Calculated properties

At the rSCAN level, Sr8Ca2B6PN11 in P4mm, tetragonal shows a density of states within about 0.4 eV of the Fermi level of 0.283 states/eV per atom.

According to HSE12s, a cesium dopant on a barium site (Cs_Ba) in BaAg2In2 in Cmme, orthorhombic (substituted fraction x = 1/6) has a density of states within about 0.4 eV of the Fermi level of 0.536 states/eV per atom.

According to LDA (VWN), Ni3Ti-type TiPt3 has a density of states within about 0.4 eV of the Fermi level of 0.584 states/eV per atom.

According to r²SCAN, a neutral Cu-on-Ta antisite in TaCu3Zn2 in P4/mmm (24-atom cell) has a density of states within about 0.4 eV of the Fermi level of 0.401 states/eV per atom.